First-principles data

P6/mmm SrAg5(10-10) on I-42d ZnSnAs2(101) / r2SCAN+rVV10 with HSE06 band edges (remark: this method failed a lab check: a barrier's change between two metals on one substrate) / electron barrier 0.30 eV / hole barrier 0.34 eV
aluminum antimonide (110)/gadolinium stannate (110) junction / r2SCAN+rVV10 / work of separation 0.81 J/m² / shortest distance across 1.78 Å / interface dipole 0.91 eV
niobium(110) bonded to lanthanum aluminate (11−20) / r2SCAN+rVV10 (remark: this method failed a lab check: a work of adhesion's change between two substrates) / work of separation 1.95 J/m² / work of adhesion (at most twice the metal's surface energy) 1.95 J/m² / contact angle 102 degrees
aluminum nitride (0001)/Ti2Ga interface / r2SCAN / interface energy 2.13 J/m²